DFT results

Formula, Case, Theory, Remark, Effective dielectric constant along the b axis over a ±1 MV/cm field range, Polarization change ΔP along b under a field of 1 MV/cm applied in the stiffer sense [μC/cm2], Energy stored per unit volume in a 1 MV/cm field along the stiffer of the ±b directions [J/cm³], Induced polarization ΔP at E = 1 MV/cm in the more polarizable sense of b [μC/cm2], Dielectric energy density at 1 MV/cm applied in the more easily polarised sense of the b axis [J/cm³]
perovskite-type SrZrO3 with 1 Sr on the Zr sublattice and 1 vacancy on the O sublattice per 8 formula units, "lowest-energy config. found, stress = 0, SG P1, pseudocubic a ≤ b ≤ c, single domain, 0 K, const. strain", r2SCAN+rVV10 with PBEsol's Born charges and ε∞, "not checked against measurements; the cell is polar, so this may be a frozen ferroelectric's response", 34.1, 2.90, 1.44, 2.96, 1.48